{"formula": "Sr2Zn(SeO3)3", "sg": "P-1", "xc": "DFT-r2SCAN", "EFG Vzz (Zn) [×10²¹ V/m²]": 1.72, "electric field gradient asymmetry η at the zinc nucleus": 0.80, "abs(CQ) for Zn [MHz]": 5.07, "highest zero-field quadrupole resonance frequency of the Zn nuclei [MHz]": 1.39}
{"formula": "NaTlCo2Cl6", "sg": "C2/c, No. 15", "xc": "r²SCAN+U+rVV10", "EFG Vzz (Co) [×10²¹ V/m²]": -1.80, "electric field gradient asymmetry η at the cobalt nucleus": 0.48, "abs(CQ) for Co [MHz]": 18.3, "highest zero-field quadrupole resonance frequency of the Co nuclei [MHz]": 3.83}
{"formula": "La8SbP3Te4", "sg": "R-3m, No. 166", "xc": "r²SCAN+rVV10", "EFG Vzz (Sb) [×10²¹ V/m²]": 1.83, "electric field gradient asymmetry η at the antimony nucleus": 0.00, "abs(CQ) for Sb [MHz]": 24.0, "highest zero-field quadrupole resonance frequency of the Sb nuclei [MHz]": 7.21, "EFG Vzz (P) [×10²¹ V/m²]": 0.38, "electric field gradient asymmetry η at the phosphorus nucleus": 0.26}
{"formula": "Ti3Cu4Si2", "sg": "P-62m", "xc": "DFT-r2SCAN", "EFG Vzz (Ti) [×10²¹ V/m²]": -1.70, "electric field gradient asymmetry η at the titanium nucleus": 0.05, "abs(CQ) for Ti [MHz]": 10.2, "highest zero-field quadrupole resonance frequency of the Ti nuclei [MHz]": 2.18, "EFG Vzz (Si) [×10²¹ V/m²]": -1.19, "electric field gradient asymmetry η at the silicon nucleus": 0.00}
{"formula": "LaAg2Sn2", "sg": "P21/m, No. 11", "xc": "DFT-r2SCAN", "EFG Vzz (La) [×10²¹ V/m²]": 4.94, "electric field gradient asymmetry η at the lanthanum nucleus": 0.02, "abs(CQ) for La [MHz]": 24.6, "highest zero-field quadrupole resonance frequency of the La nuclei [MHz]": 5.27}
{"formula": "Cs2LaTa6O3Br15", "sg": "P-31c, No. 163", "xc": "r²SCAN+rVV10", "EFG Vzz (Cs) [×10²¹ V/m²]": 0.64, "electric field gradient asymmetry η at the cesium nucleus": 0.00, "abs(CQ) for Cs [MHz]": 0.053, "highest zero-field quadrupole resonance frequency of the Cs nuclei [MHz]": 0.011, "EFG Vzz (La) [×10²¹ V/m²]": 10.4, "electric field gradient asymmetry η at the lanthanum nucleus": 0.00}
{"formula": "Gd2Co3Zn14", "sg": "R-3m, No. 166", "xc": "DFT-r2SCAN", "EFG Vzz (Gd) [×10²¹ V/m²]": -1.13, "electric field gradient asymmetry η at the gadolinium nucleus": 0.48, "abs(CQ) for Gd [MHz]": 34.6, "highest zero-field quadrupole resonance frequency of the Gd nuclei [MHz]": 17.9, "EFG Vzz (Co) [×10²¹ V/m²]": -3.54, "electric field gradient asymmetry η at the cobalt nucleus": 0.46}
{"formula": "La8Co3Ni2", "sg": "C2/m, No. 12", "xc": "DFT-r2SCAN", "EFG Vzz (Ni) [×10²¹ V/m²]": -4.35, "electric field gradient asymmetry η at the nickel nucleus": 0.71, "abs(CQ) for Ni [MHz]": 17.0, "highest zero-field quadrupole resonance frequency of the Ni nuclei [MHz]": 9.21}
{"formula": "SrCaPd2In4", "sg": "Amm2, No. 38", "xc": "DFT-r2SCAN", "EFG Vzz (Sr) [×10²¹ V/m²]": 4.65, "electric field gradient asymmetry η at the strontium nucleus": 0.44, "abs(CQ) for Sr [MHz]": 34.3, "highest zero-field quadrupole resonance frequency of the Sr nuclei [MHz]": 5.62, "EFG Vzz (Ca) [×10²¹ V/m²]": 2.64, "electric field gradient asymmetry η at the calcium nucleus": 0.80}
{"formula": "LiCd2IO6", "sg": "R-3, No. 148", "xc": "DFT-r2SCAN", "EFG Vzz (I) [×10²¹ V/m²]": -0.109, "electric field gradient asymmetry η at the iodine nucleus": 0.00, "abs(CQ) for I [MHz]": 1.82, "highest zero-field quadrupole resonance frequency of the I nuclei [MHz]": 0.546, "EFG Vzz (O) [×10²¹ V/m²]": 13.2, "electric field gradient asymmetry η at the oxygen nucleus": 0.25}
{"formula": "Th4Si2AsSe", "sg": "I4/mmm, No. 139", "xc": "r²SCAN+rVV10", "EFG Vzz (Si) [×10²¹ V/m²]": 0.18, "electric field gradient asymmetry η at the silicon nucleus": 0.00, "EFG Vzz (As) [×10²¹ V/m²]": -2.81, "electric field gradient asymmetry η at the arsenic nucleus": 0.00, "abs(CQ) for As [MHz]": 21.1, "highest zero-field quadrupole resonance frequency of the As nuclei [MHz]": 10.6}
{"formula": "TlNiIO6", "sg": "P312", "xc": "DFT-r2SCAN", "EFG Vzz (O) [×10²¹ V/m²]": 14.3, "electric field gradient asymmetry η at the oxygen nucleus": 0.76, "abs(CQ) for O [MHz]": 8.85, "highest zero-field quadrupole resonance frequency of the O nuclei [MHz]": 2.44}